With HSE06 hybrid DFT, we obtain for MoSn₂S₂Se₄ [#156] (remark: doubtful: it includes the strain energy of another functional's geometry) an energy of formation of -0.32 eV per atom.
Calculations on Ag₂CdSiSe₃Te [#8] (P = 1 GPa) with r2SCAN meta-GGA yield a mean electron mass of 0.12 electron masses.
With r2SCAN+rVV10, we obtain for GaAl₅N₅Sb [#156] a lattice constant a of 3.100 Å, a lattice constant c of 18.84 Å, a density of 4.197 g/cm³, a mean distance to the nearest neighbour of 1.966 Å, a shortest distance from Sb to its first shell of neighbours of 2.761 Å and a longest distance from Sb to its first shell of neighbours of 3.100 Å.
Calculations on intermetallic MgY [#221] (in the unit cell of MgLa) with HSE06 hybrid DFT yield a density of states within about 0.2 eV of the Fermi level of 0.925 states/eV per atom, a mean Fermi velocity of 4.205 10⁵ m/s, a shear modulus (Hill average) of 21.42 GPa, a Young's modulus (Hill average) of 50.60 GPa, an elastic constant C11 of 39.90 GPa and an elastic constant C12 of 19.73 GPa. As measured, unstrained MgY (Pm-3m) has a shear modulus of 26.8 GPa (Voigt average from measured stiffnesses), a C11 of 53.3 GPa and a C12 of 36.4 GPa.
Calculations on CdSbI [#11] with r2SCAN+D3(BJ) (remark: doubtful) yield a mean electron mass of 0.17 electron masses.
With GAM, we obtain for intermetallic MoIrCo₅Al [#38] ((100) biaxial strain, ε∥ = -1.5%, ε⊥ = 0) (remark: doubtful: the average over energy may be far from the value at the Fermi level itself, and can even change the other way) a density of states within about 0.2 eV of the Fermi level of 1.337 states/eV per atom.
Calculations on intermetallic WSn₂ [#70] with r2SCAN meta-GGA yield a density of 11.16 g/cm³, a mean distance to the nearest neighbour of 2.828 Å, a lattice constant a of 5.528 Å, a lattice constant b of 9.577 Å, a lattice constant c of 18.94 Å and a mean distance from the W site to its 10 nearest neighbours of 2.860 Å.
Calculations on CoPt2Cu [P4/mmm] with PBEsol+DMFT yield a largest lasting moment of a d shell in the paramagnet of 1.367 μB, a largest instantaneous moment of a d shell of 1.812 μB and a mass enhancement of the quasiparticles of 2.531.
Calculations on SrPt3B [P4mm] with PET-OMat-S (machine-learned potential) yield a lowest optical phonon at the zone centre (negative if imaginary) of 84.20 cm⁻¹.
Calculations on TiPt2Al4 [R-3m] with r2SCAN meta-GGA yield an energy of formation of -0.95 eV per atom.
Calculations on zirconium bismuth arsenide (Zr₃Bi₂As) [#63] with PET-OMAD-S (machine-learned potential) yield a volume of 22.5 Å³ per atom.
With r2SCAN meta-GGA, we obtain for magnesium tungsten oxide (MgW₂O₆) [#162] an energy of formation of -2.28 eV per atom.
Calculations on Ge₆Si₃C [#160] with PET-MAD-S 1.6 (machine-learned potential) yield a volume of 19.8 Å³ per atom.
Calculations on Pb₂H₆Zn [#14] with rVV10 yield a shear modulus (Hill average) of 9.50 GPa, a Young's modulus (Hill average) of 23.97 GPa, a Poisson's ratio (Hill average) of 0.261 and a hole mass (harmonic mean over directions) of 0.398 m_e.
With HSE06 hybrid DFT, we obtain for intermetallic Co₇Ni₅ [#25] (uniaxially strained by +2% along [001]) (remark: doubtful: the cell isn't fully relaxed) a net moment of 1.63 μB per atom.
Calculations on intermetallic Mg₃Lu₄Ga [#123] with DFT (PBEsol) yield a density of states within about 0.2 eV of the Fermi level of 0.841 states/eV per atom.
With r2SCAN meta-GGA, we obtain for In₄GaAs₃P₂ [#44] a density of states within about 0.2 eV of the Fermi level of 0.525 states/eV per atom.
Calculations on mercury manganese chloride (HgMnCl₆) [#12] with DFT-LDA (remark: doubtful: it includes the strain energy of another functional's geometry) yield an energy of formation of -1.00 eV per atom.
Calculations on yttrium niobium oxide (YNbO₄) [#141] with MACE-MPA-0 (machine-learned potential) (remark: without LO-TO splitting) yield a top optical phonon of 873 cm⁻¹. Measurements on YNbO4 (M fergusonite (monoclinic), C2/c) find a highest zone-centre phonon of 815 cm⁻¹ (powder, Raman-active modes only, Raman spectroscopy).
With EV93, we obtain for scandium copper silver oxide (Sc₂CuAgO₄) [#187] (remark: doubtful) a hole mass (harmonic mean over directions) of 5.732 m_e.
Calculations on ZnI2 [R-3m] with rVV10 yield a calculated smallest direct gap of 1.842 eV. Experimentally, ZnI2 (I41/acd) has a band gap of 4.75 eV.
With DFT (PBEsol), we obtain for Ca3YNP2 [Immm] (-1.5% uniaxial strain along [001]) a mean electron mass of 0.24 electron masses.
Calculations on AuBi₂S₃F [#11] with DFT (PBEsol) yield a volume of 21.8 Å³ per atom.
With SCAN+rVV10, we obtain for MgMnIn4Se8 [R3m] (remark: not the ground state; doubtful: it includes the strain energy of another functional's geometry) an energy of formation of -0.75 eV per atom.